First-principles data

ferroelectric Pca2_1 Hf0.5Zr0.5O2(001) film sandwiched between W(110) electrodes under short-circuit conditions, 8 cation planes thick, ordered alloy, bcc W strained to fit the film, abrupt single-domain model, polarization counted from cubic fluorite, with 1/2 O added and 1/2 H added for each outermost cation at its top interface, at the top electrode | PBEsol on r2SCAN+rVV10 geometries (remark: the same calculation in r2SCAN+rVV10 missed its lab check; includes any change in the interface's bonding) | Φn(P away from electrode) − Φn(P toward electrode) 0.01 eV
aqueous reaction C6H18O3Si3 (SMILES C[Si]1(C)O[Si](C)(C)O[Si](C)(C)O1) + H2O → Si(OH)(CH3)2(OSi(CH3)2(OSi(OH)(CH3)2)), pure water as a continuum only, non-dissociated solutes at 1 mol/L | ωB97M-V/C-PCM//B3LYP-D4 (remark: checked against only a few measurements) | free-energy change ΔG from reactants to products at 25 °C 18.9 kJ/mol
Si(100)-(2×1), with one Cl on each dimer atom, etch step (*Si)2(*SiCl)Si• + Br2(g) → (*Si)2(*SiCl)SiBr + Br(g) (the dangling bond taking Br from Br2), 1.18 nm² cell | r2SCAN+rVV10 (remark: without the halogen atom's spin-orbit coupling) | ΔZPE of reaction (separated reactants → separated products) 0.01 eV
pristine (-111) facet of m-ZrO2, F atom (bonded to 2 Zr of the surface) of reacted SiF4 (split into F3Si (on O and Zr) and F (on Zr)), adsorbed at an areal density of 0.75/nm² | r2SCAN+rVV10 (remark: other products may be lower) | minimum adsorbate–substrate bond length d(F–Zr) 2.08 Å | longest F–Zr(surf) bond length 2.65 Å | height above the topmost non-hydrogen atom of the adsorbate-free surface 0.2 Å
isolated GaN(11-20) slab of 7 cation planes built from the P6_3mc wurtzite phase, unpassivated | LDA on r2SCAN+rVV10 geometries (remark: not checked against measurements) | surface energy per unit area (mean of both faces) 2.04 J/m2 | energy above the bulk wurtzite phase (P63mc) 521.1 meV per cation | magnitude of the vacuum potential step across the slab 0.00 eV
low-density amorphous InGaZnO4 (5.53 g/cm³), Zn atom (bonded to 6 O at 1.87 to 2.37 Å), pristine, quenched model 5 | DFT (r2SCAN) (remark: such values missed their lab check; a learned potential made the glass) | C_Q (e²qQ/h) of ⁶⁷Zn -37.5 MHz | ηQ 0.47
isolated Cl⁰–Ca⁰ atom pair, lowest state found, φ defined by V(r) = (Z_1Z_2e²/4πε_0r)φ(r) | scalar-relativistic r2SCAN (remark: not checked against measurements) | V(r)/[Z₁Z₂e²/(4πε₀r)] at a separation of 0.45 Å 0.0964 | V(r)/[Z₁Z₂e²/(4πε₀r)] at a separation of 0.5 Å 0.0809 | V(r)/[Z₁Z₂e²/(4πε₀r)] at a separation of 0.6 Å 0.0593 | V(r)/[Z₁Z₂e²/(4πε₀r)] at a separation of 0.7 Å 0.0452 | V(r)/[Z₁Z₂e²/(4πε₀r)] at a separation of 0.8 Å 0.0335 | V(r)/[Z₁Z₂e²/(4πε₀r)] at a separation of 0.9 Å 0.0239
rock salt AlN with Sc on 45.8% of the cation sites, stress-free, one quasi-random Al26Sc22N48 cell | r2SCAN+rVV10 (remark: this method missed its lab check) | ΔE vs. wurtzite (B4) 13.6 meV per formula unit
Cu substituting for Al at the Σ3 (111)[1-10] symmetric tilt grain boundary in RuAl with the CsCl structure, area per solute atom of 0.62 nm² | RPBE (remark: not checked against measurements; the fracture surfaces are metastable) | ΔW_sep per solute atom (Rice-Wang), solute at the most stable site of either fracture surface, negative for embrittlement -0.31 eV
sapphire (Al2O3), Hf_Al defect, uncharged, 1 unpaired spin per defect, 1×10^20 defects per cm³, mean over directions | r2SCAN + T-matrix and Boltzmann transport (remark: this method missed its lab check; leaves out scattering by the defect's spin or reorientation; may not be converged in the phonon mesh) | lattice thermal conductivity (T = 300 K, boundary mean free path Λb = 20 nm) 11.1 W/(m K) | lattice thermal conductivity (T = 300 K, boundary mean free path Λb = 100 nm) 16.6 W/(m K) | lattice thermal conductivity (T = 300 K, boundary mean free path Λb = 1000 nm) 22.6 W/(m K)
gas-phase reaction VO(NEtMe)3 → VO(NEtMe)2 + NEtMe | a collision-limit estimate on ωB97M(2)//PBE0-D3(BJ) (remark: not checked against measurements) | upper bound on log10(k∞/s⁻¹) at 200 °C -13.2 | upper bound on log10(k∞/s⁻¹) at 300 °C -7.2 | upper bound on log10(k∞/s⁻¹) at 400 °C -3.0
Cu(111)/bcc Ta(110) CSL heterointerface containing Ru, solute coverage 1 atom per 0.78 nm², 14:10 coincidence cell, 10.2° rotation, Ta strained 3.1% and -2.7% | RPBE (remark: the same calculation in r2SCAN missed its lab check; an idealized interface, with no sites tried inside the Ta; the conductor would break within itself first) | Rice-Wang change in cleavage work per impurity atom (negative when embrittling), impurity left on the Ta side of the cleaved interface -0.14 eV